DFT results

rubidium hydrosulfide (100) surface (Cmcm, #63), 7.3 Å thick film | DFT (r2SCAN) | ionization potential: 4.41 eV
Ba4SnF10 (I4/m), (100) surface, 9.6 Å film | DFT (PBEsol) | ionization potential: 3.95 eV
BaThSb<sub>2</sub> (11-20) surface (R-3m, #166), 4.6 Å thick film | DFT (PBEsol) | ionization potential: 3.99 eV
AgBi<sub>2</sub>S<sub>3</sub>Cl (010) surface (P2<sub>1</sub>/m, #11), 7.9 Å thick film | DFT-LDA | ionization potential: 5.33 eV
Ge5S2SeTe2 (Cm), (010) surface, 4.0 Å film | DFT (PBEsol) | ionization potential: 4.95 eV
Cs2PdTe2 (Immm), (010) surface, 16.4 Å film | mTASK | ionization potential: 3.61 eV
silicon monosulfide, freestanding sheet | hybrid DFT (HSE06) | ionization potential: 5.53 eV
scheelite-type lithium scandium tetrafluoride (001) surface, 10.0 Å thick film | DFT (r2SCAN) | ionization potential: 9.69 eV
tin monosulfide (001) surface (P4/nmm, #129), 11.5 Å thick film | hybrid DFT (HSE06) | ionization potential: 4.62 eV [measured: SnS (Pnma): ionisation energy 4.71 eV (single crystal, 300 K, XPS)]
RbIn<sub>4</sub>I<sub>5</sub>, (100) slab, approximately 11 Å thick, {310} in cubic notation | DFT (PBEsol) | ionization potential: 4.64 eV
ScSbSeTe<sub>2</sub>, freestanding sheet | DFT (PBEsol) | ionization potential: 5.20 eV
CaSn<sub>2</sub>Te<sub>3</sub>, (001) slab, ~13 Å thick ({110} of the parent cubic lattice), outermost Te replaced by S | HLE16 | ionization potential: 5.94 eV
BaMoF6, (11-20) film, about 11 Å thick (on the ordered crystal's own axes) | DFT (r2SCAN) | ionization potential: 5.54 eV
La2TaN3O (Immm), (100) surface, 7.9 Å film | r²SCAN+rVV10 | ionization potential: 3.08 eV
TaIrO<sub>4</sub> (100) surface (C2/m, #12), 11.9 Å thick film | hybrid DFT (HSE06) | ionization potential: 7.30 eV
RbMgAgTe<sub>2</sub>, (100) slab, thickness ≈ 9 Å, S substituted for the outermost Te | N12-SX | ionization potential: 4.15 eV
NaTaOCl<sub>4</sub> (C2/m, #12), freestanding sheet, 2 ML | optB88-vdW (remark: doubtful: the cells may differ in a second way, such as a distortion that only some of them made, so their differences needn't come from the stated change) | ionization potential: 7.87 eV
ordered In0.2Ga0.2Al0.6Sb (Imm2, #44), (010) surface, 8.8 Å thick | mBEEF | ionization potential: 5.10 eV
Y2Sc4Sn3O2 (I4/mmm), (101) surface, 8.5 Å film | r²SCAN+D3(BJ) | ionization potential: 2.90 eV
Sr2RuH6 (Fm-3m), (110) surface, 10.6 Å film | HISS | ionization potential: 5.17 eV
alpha-vanadium pentoxide (100) surface, 8.8 Å thick film | r²SCAN+D3(BJ)-ATM (remark: doubtful: the cell isn't fully relaxed) | ionization potential: 7.43 eV
BaCa3Se4 (P4/mmm), (110) surface, 6.1 Å film | EV93 | ionization potential: 4.01 eV
Mo<sub>2</sub>SSe<sub>2</sub>Te (Cm, #8), freestanding sheet, 1 ML | DFT-LDA (remark: doubtful) | ionization potential: 5.45 eV
Hf<sub>2</sub>WTiO<sub>8</sub> (100) surface (Cmm2, #35), 10.0 Å thick film | HISS | ionization potential: 5.83 eV
TiNiGe, (110) film, about 8 Å thick (on the ordered crystal's own axes), with Si for the outermost Ge | hybrid DFT (HSE06) | ionization potential: 4.14 eV
ordered Hg<sub>0.4</sub>Zn<sub>0.6</sub>Te (11-20) surface (R3m, #160), 8.8 Å thick film | HSEsol | ionization potential: 5.61 eV
Cd<sub>2</sub>HgTe<sub>3</sub> (010) surface (Imm2, #44), 20.7 Å thick film | DFT-LDA | ionization potential: 5.15 eV
ZrP<sub>2</sub>O<sub>6</sub>F<sub>2</sub>, Cl atom occupying a F lattice site (Cl<sub>F</sub>) in a sheet, 1 out of 6 | r²SCAN+SOC (remark: doubtful) | ionization potential: 8.13 eV
AgTl<sub>2</sub>CrCl<sub>6</sub> (010) surface (C2/m, #12), 13.8 Å thick film | hybrid DFT (HSE06) | ionization potential: 7.53 eV
Hf<sub>2</sub>ZrTiSe<sub>8</sub>, freestanding sheet | DFT (r2SCAN) | ionization potential: 5.82 eV
Zr<sub>3</sub>S<sub>5</sub>Te, freestanding sheet | optB88-vdW (remark: doubtful) | ionization potential: 6.16 eV
SrSbO2Cl (P21/m), (110) surface, 10.5 Å film | DFT (PBEsol) | ionization potential: 5.98 eV